With ωB97M-V//ωB97X-D3(BJ), we obtain for gaseous InH2(AsH3) (name: (arsine)dihydridoindium) a proportion of In 5p character in the vertically ionised molecular orbital of 54 %, a proportion of In 5s character in the vertically ionised molecular orbital of 20 %, a proportion of H 1s character in the vertically ionised molecular orbital of 16 %, a share of the vertical-ionization hole orbital not accounted for by the isolated atoms' occupied shells of 8 % and an RMS radius of the vertically ionized orbital of 2.0 Å.